Computed values

C1b MnAuSb by PET-OMat-S (machine-learned potential) (remark: not the ground state) -> energy of formation 0.02 eV per atom